compound; space group; case; functional; remark; result
Ga3PAsSb; C2221; -; PET-OMAD-S (machine-learned potential); -; "lowest zone-center optical phonon frequency (negative if imaginary) 62.44 cm^-1; average κL at 300 K 16.69 W/(m K); mean κ_lat of the monoisotopic crystal at T = 300 K 16.98 W/(m K)"
In₂TaNbO₈; P2; -0.75% biaxial strain in the (010) plane; DFT-PBEsol; -; calculated min. direct gap 3.579 eV
Sn2GeSiO8; C2/m; -; DFT (LDA); doubtful: it includes the strain energy of another functional's geometry; heat of formation -2.1 eV atom⁻¹
Pd₉In₂Sn; P3̄m1; -; DFT (LDA); doubtful: it includes the strain energy of another functional's geometry; heat of formation -0.5 eV atom⁻¹
Ga₂Al₂PBi₃; R3m; -; PET-MAD-S 1.6 (machine-learned potential); -; lowest zone-center optical phonon frequency (negative if imaginary) 32.57 cm^-1
NaN₃; I4/mcm; -; r²SCAN+D3(BJ)-ATM; -; electron band mass 0.97 m_e
NbRuCo₂; P4/mmm; on the lattice of VRuCo2; PET-OMat-S (machine-learned potential); -; lowest zone-center optical phonon frequency (negative if imaginary) 181.3 cm^-1
TiMo₃Ru₄; P6̄m2; -; DFT-HSE06; -; calculated bandgap energy 0.0 eV
CdY₄Se₇; Cm; -; PBEsol+U; -; electron band mass 0.63 m_e
BaPdBi2O6; R3; -; DFT-PBEsol; -; "single-crystal elastic constant C33 90.21 GPa; single-crystal elastic constant C44 29.53 GPa; Poisson's ratio (Voigt–Reuss–Hill average) 0.308; polycrystalline longitudinal sound velocity 3.890 km s⁻¹; isotropic aggregate VS 2.050 km s⁻¹; Debye temperature from elastic constants 270.4 K"
IrRhCdIn; F4̄3m; -; DFT-HSE06; -; bulk elastic modulus 178 GPa
MgScIrSn; F4̄3m; -; DFT-PBEsol; -; "lowest zone-center optical phonon frequency (negative if imaginary) 120.5 cm^-1; average κL at 300 K 4.275 W/(m K); mean κ_lat of the monoisotopic crystal at T = 300 K 4.308 W/(m K)"
RuCuZn; P4/nmm; -; MS-B86bl; -; heat of formation -0.1 eV atom⁻¹
Ca₃MgCu₂; P4/mmm; +1% biaxial strain in the (100) plane, other dimensions held; DFT-r2SCAN; without LO-TO splitting; highest phonon wavenumber at q = 0 (without LO–TO splitting) 201 cm^-1
TeOBr₂I₂; C2/m; -; r²SCAN+rVV10; -; average nearest-neighbor distance at the 2-coordinate Te site 2.023 angstrom
GeSi₂; I4̄m2; -; DFT-PBEsol; without LO-TO splitting; highest phonon wavenumber at q = 0 (without LO–TO splitting) 478 cm^-1